Computed values

Zn2PbGeP4 (I-4) by DFT (LDA) → m_e* 0.33 mₑ
Tl2HSCl (P4mm) by DFT-PBEsol → m_e* 0.25 mₑ